Calculated properties

1. Fe6Co5Ni in Pmmm, ε_[010] = -0.8%, uniaxial: EAM (force field) strain-induced change in total energy 0.149 meV atom⁻¹, uniaxial normal stress (compression negative) -0.519 GPa